First-principles data

tetragonal FeCo2Pt (P4mm), neutral v_{Co} (next to 8 Co and 4 Fe), 32-atom supercell, referenced to the pure elements by SevenNet-l3i5 (machine-learned potential) => formation enthalpy 1.6 eV